Calculated properties

With HSE06, we obtain for orthorhombic calcium gallium selenide CaGa2Se4 (Cccm, no. 66) a calculated bandgap energy of 2.68 eV. Calculations on CeBiFe2O6 (Pc) with HSE06 yield a calculated bandgap energy of 2.21 eV.